Computed values

AlO₃Ti (R3c) by r2SCAN -> DOS within ~0.4 eV of E_F 0.458 states/eV per atom, spin polarization around the Fermi energy 99.85 %, largest single-site spin moment (m_max) 0.713 Bohr magnetons